Calculated properties

rev-vdW-DF2 on r2SCAN+rVV10 geometries run on one NH3 molecule on free-standing graphene with a six-atom hole (one ring), at the physisorption minimum (remark: the molecule can also react with the sheet) finished: size of the largest atomic moment that opposes the main one (in its PAW sphere) = 0.52 μB, size of the largest atomic moment (in its PAW sphere) = 0.52 μB
RPBE-D3(0) on r2SCAN+rVV10 geometries run on single Ne atom on pristine freestanding graphene, activated complex for permeation (remark: bonds of the sheet break open) finished: size of the largest atomic moment that opposes the main one (in its PAW sphere) = 0.23 μB, size of the largest atomic moment (in its PAW sphere) = 0.23 μB